Simulation summary

transition-state theory on rev-vdW-DF2//r2SCAN+rVV10 predicts that MoCl5 adsorbed on a full inhibitor layer of isopropanol (bound by iPrOH → C3H7O* + ½ H2; 4.0 per nm²), less one molecule per cell, on W(110) (clean surface) (1.48 nm² cell) (remark: not checked against measurements; its electronic state is in doubt; with estimated vibrations) has a Arrhenius activation energy of molecular desorption (400 °C) of 4.54 eV, a log10 of the rate constant of molecular desorption in s⁻¹ (250 °C) of -25.1, a log10 of the rate constant of molecular desorption in s⁻¹ (400 °C) of -15.3 and a log10 of the rate constant of molecular desorption in s⁻¹ (550 °C) of -9.2.